{"compound": "trigonal AlBGa₄P₆", "space_group": "P3m1", "method": "GGA-PBEsol", "bulk elastic modulus [GPa]": 92}